Li2AgMnBr6 (space group P1, triclinic) by r2SCAN+U+rVV10 => magnetic moment per atom 0.40 μ_B/atom
CeAc2NiO6 (space group C2/m) by r2SCAN+U => magnetic moment per atom 0.00 μ_B/atom
MgTi2FeIr2Ga2 (space group P-4m2) by r2SCAN meta-GGA => magnetic moment per atom 0.00 μ_B/atom
Ba4GeSb (space group C2/c, monoclinic) by r2SCAN meta-GGA => magnetic moment per atom 0.15 μ_B/atom